Computed values

## Pb2Si3C4Ge (space group I-4m2), on the lattice of Sn2Si3C4Ge
PBEsol+SOC results
density of states within about 0.2 eV of the Fermi energy: 0.114 states/eV per atom